{"formula": "MgZrSb2O8", "sg": "P2, monoclinic", "xc": "DFT-r2SCAN", "Eb (hydrogenic donor) [meV]": 40.79, "aB* of a hydrogen-like donor [Å]": 12.0, "static relative permittivity εr screening a point charge": 14.5}
{"formula": "Ag5Ga5Te6S4", "sg": "P2", "xc": "r²SCAN+rVV10", "Eb (hydrogenic donor) [meV]": 12.30, "aB* of a hydrogen-like donor [Å]": 51.3, "static relative permittivity εr screening a point charge": 11.4}
{"formula": "KNaLu2O4", "sg": "R-3m", "xc": "DFT-r2SCAN", "Eb (hydrogenic donor) [meV]": 45.89, "aB* of a hydrogen-like donor [Å]": 11.7, "static relative permittivity εr screening a point charge": 13.3}
{"formula": "ordered Na0.25Li0.75H", "sg": "Cmmm, orthorhombic", "xc": "DFT-r2SCAN", "Eb (hydrogenic donor) [meV]": 35.15, "aB* of a hydrogen-like donor [Å]": 12.3, "static relative permittivity εr screening a point charge": 16.3}
{"formula": "spinel ZnGa2O4", "xc": "DFT-r2SCAN", "Eb (hydrogenic donor) [meV]": 39.27, "aB* of a hydrogen-like donor [Å]": 17.2, "static relative permittivity εr screening a point charge": 10.5}
{"formula": "scheelite-type CaSeO4", "xc": "DFT-r2SCAN", "Eb (hydrogenic donor) [meV]": 130.21, "aB* of a hydrogen-like donor [Å]": 6.1, "static relative permittivity εr screening a point charge": 9.6}
{"formula": "ScGa2AlO6", "sg": "R3, rhombohedral", "xc": "DFT-r2SCAN", "Eb (hydrogenic donor) [meV]": 33.27, "aB* of a hydrogen-like donor [Å]": 14.6, "static relative permittivity εr screening a point charge": 14.7}
{"formula": "monoclinic GaAlO3", "sg": "C2/m", "xc": "DFT-r2SCAN", "Eb (hydrogenic donor) [meV]": 68.15, "aB* of a hydrogen-like donor [Å]": 11.1, "static relative permittivity εr screening a point charge": 9.5}
{"formula": "Ba2InO3Cl", "sg": "P4/nmm", "xc": "DFT-r2SCAN", "Eb (hydrogenic donor) [meV]": 24.73, "aB* of a hydrogen-like donor [Å]": 15.6, "static relative permittivity εr screening a point charge": 18.7}
{"formula": "ordered Na0.2Li0.8H", "sg": "I4/m, tetragonal", "xc": "DFT-PBEsol", "Eb (hydrogenic donor) [meV]": 22.59, "aB* of a hydrogen-like donor [Å]": 15.4, "static relative permittivity εr screening a point charge": 19.9}
{"formula": "ScGaO2(OH)2", "sg": "Pm, monoclinic", "xc": "DFT-r2SCAN", "Eb (hydrogenic donor) [meV]": 72.42, "aB* of a hydrogen-like donor [Å]": 7.6, "static relative permittivity εr screening a point charge": 13.0}
{"formula": "NaLuO2", "sg": "C2/c, monoclinic", "xc": "DFT-r2SCAN", "Eb (hydrogenic donor) [meV]": 37.26, "aB* of a hydrogen-like donor [Å]": 13.3, "static relative permittivity εr screening a point charge": 14.3}
{"formula": "Zr5Sn13O36", "sg": "P-1, triclinic", "xc": "DFT-r2SCAN", "Eb (hydrogenic donor) [meV]": 26.25, "aB* of a hydrogen-like donor [Å]": 18.0}
{"formula": "Sr3GeO5", "sg": "P4/ncc, tetragonal", "xc": "DFT-r2SCAN", "Eb (hydrogenic donor) [meV]": 51.06, "aB* of a hydrogen-like donor [Å]": 11.0, "static relative permittivity εr screening a point charge": 12.9}
{"formula": "BiBO3", "sg": "Cc", "xc": "r²SCAN+rVV10", "Eb (hydrogenic donor) [meV]": 49.81, "aB* of a hydrogen-like donor [Å]": 7.2, "static relative permittivity εr screening a point charge": 20.7}
{"formula": "Li7Mg2Ga7O16", "sg": "Pc, monoclinic", "xc": "DFT-r2SCAN", "Eb (hydrogenic donor) [meV]": 165.68, "aB* of a hydrogen-like donor [Å]": 6.7, "static relative permittivity εr screening a point charge": 6.5}
{"formula": "LiBaAl4O6N", "sg": "P63mc, hexagonal", "xc": "DFT-r2SCAN", "Eb (hydrogenic donor) [meV]": 75.09, "aB* of a hydrogen-like donor [Å]": 7.8, "static relative permittivity εr screening a point charge": 13.1}
{"formula": "RbNaMg2H6", "sg": "Fm-3m, cubic", "xc": "DFT-r2SCAN", "Eb (hydrogenic donor) [meV]": 14.33, "aB* of a hydrogen-like donor [Å]": 21.4, "static relative permittivity εr screening a point charge": 23.7}
{"formula": "Lu9Sc3Ga20O48", "sg": "R32, rhombohedral", "xc": "DFT-r2SCAN", "Eb (hydrogenic donor) [meV]": 28.17, "aB* of a hydrogen-like donor [Å]": 16.7, "static relative permittivity εr screening a point charge": 15.2}
{"formula": "NaBaAl4O6N", "sg": "P31c, trigonal", "xc": "DFT-r2SCAN", "Eb (hydrogenic donor) [meV]": 77.29, "aB* of a hydrogen-like donor [Å]": 9.5, "static relative permittivity εr screening a point charge": 10.3}
{"formula": "Li2CaGeO4", "sg": "I-42m, tetragonal", "xc": "DFT-r2SCAN", "Eb (hydrogenic donor) [meV]": 110.76, "aB* of a hydrogen-like donor [Å]": 7.1, "static relative permittivity εr screening a point charge": 9.4}
{"formula": "Hg3PCl3", "sg": "P-3m1, trigonal", "xc": "DFT-r2SCAN", "Eb (hydrogenic donor) [meV]": 16.25, "aB* of a hydrogen-like donor [Å]": 23.7, "static relative permittivity εr screening a point charge": 19.4}
{"formula": "LiGaCO4", "sg": "Pnma, orthorhombic", "xc": "DFT-PBEsol", "Eb (hydrogenic donor) [meV]": 95.61, "aB* of a hydrogen-like donor [Å]": 7.3, "static relative permittivity εr screening a point charge": 10.4}
{"formula": "kyanite-type Al2GeO5", "sg": "P-1, triclinic", "xc": "DFT-r2SCAN", "Eb (hydrogenic donor) [meV]": 105.25, "aB* of a hydrogen-like donor [Å]": 8.0, "static relative permittivity εr screening a point charge": 8.6}
{"formula": "Na2CdS2", "sg": "P-4m2, tetragonal", "xc": "DFT-r2SCAN", "Eb (hydrogenic donor) [meV]": 36.02, "aB* of a hydrogen-like donor [Å]": 19.7, "static relative permittivity εr screening a point charge": 10.1}
{"formula": "Rb3NaMg4H12", "sg": "Im-3m, cubic", "xc": "DFT-r2SCAN", "Eb (hydrogenic donor) [meV]": 24.67, "aB* of a hydrogen-like donor [Å]": 17.1, "static relative permittivity εr screening a point charge": 17.6}
{"formula": "YGaGeO5", "sg": "Pbam, orthorhombic", "xc": "DFT-r2SCAN", "Eb (hydrogenic donor) [meV]": 40.14, "aB* of a hydrogen-like donor [Å]": 13.7, "static relative permittivity εr screening a point charge": 12.9}
{"formula": "BaSbO2Cl", "sg": "Cmcm, orthorhombic", "xc": "DFT-r2SCAN", "Eb (hydrogenic donor) [meV]": 167.21, "aB* of a hydrogen-like donor [Å]": 4.5, "static relative permittivity εr screening a point charge": 10.4}
{"formula": "HfGeO4", "sg": "I41/a, tetragonal", "xc": "DFT-r2SCAN", "Eb (hydrogenic donor) [meV]": 79.52, "aB* of a hydrogen-like donor [Å]": 5.6, "static relative permittivity εr screening a point charge": 16.1}
{"formula": "LuO(OH)", "sg": "P21/m, monoclinic", "xc": "DFT-r2SCAN", "Eb (hydrogenic donor) [meV]": 35.57, "aB* of a hydrogen-like donor [Å]": 13.1, "static relative permittivity εr screening a point charge": 15.5}
{"formula": "Pb8O5(AsO4)2", "sg": "C2/m", "xc": "DFT-r2SCAN", "Eb (hydrogenic donor) [meV]": 13.09, "aB* of a hydrogen-like donor [Å]": 24.4, "static relative permittivity εr screening a point charge": 22.7}
{"formula": "K3La2InO6", "sg": "C2/m, monoclinic", "xc": "DFT-r2SCAN", "Eb (hydrogenic donor) [meV]": 41.75, "aB* of a hydrogen-like donor [Å]": 10.7, "static relative permittivity εr screening a point charge": 16.1}